Calculated properties

crystal & symmetry & case & functional & remark & result \\
\hline
OZnZr3 & Cmcm & - & MACE-MPA-0 (machine-learned potential) & - & bulk modulus B 142 GPa \\
Ag5Pt3(110) slab & P4/mmm & film thickness 7.9 Å & BLYP & - & calculated band gap 0.00 eV \\
Ca5S6Sr(010) slab & C2/m & film thickness 6.0 Å & r2SCAN+D3(BJ)-ATM & - & calculated minimum direct band gap 1.745 eV \\
CaSnS2 & P4/nmm & (001) surface, 11.4 Å film & DFT-r2SCAN & - & specific surface energy 0.13 J/m^2 \\
Hf6In2Ru & P-62m & neutral Ru antisite on the Hf site (13-fold site), 27-atom simulation cell & DFT-PBEsol & - & density of states within about 0.4 eV of the Fermi energy 0.936 states/eV per atom \\
FeLa2LiO6 & R-3 & Ga substitutional on Fe, substitution level 1/4 & N12 & not the ground state & total spin magnetic moment of the cell 11 μ_B; maximum local spin moment 2.130 μ_B \\
NaO2Y & C2/c & - & PBE0 & - & calculated largest gap near E_F 6.706 eV; calculated gap between the highest occupied and lowest unoccupied levels 6.706 eV \\
Cd4Hg3S5Se2 & Cm & As substitutional on S (site 4 of 5), substitution level 1/15 & DFT-PBEsol & - & substitution energy 1.49 eV \\
Cu2Pd3V(101) slab & P4/mmm & film thickness 13.2 Å & DFT (LDA) & doubtful: it includes the strain energy of another functional's geometry & specific surface energy 2.42 J/m^2 \\
Ga4SiGeSe2 & I-4 & - & DFT-r2SCAN & - & formation energy -0.33 eV atom⁻¹ \\
ordered Cd0.75Zn0.25S0.75Te0.25 & P1 & - & Stillinger-Weber (force field) & - & cell volume per atom 25.6 Å3/atom \\
Mo2Nb2Zr & - & (001) film, thickness ≈ 9 Å, indices referred to the ordered cell & DFT-PBEsol & - & workfunction 4.51 eV \\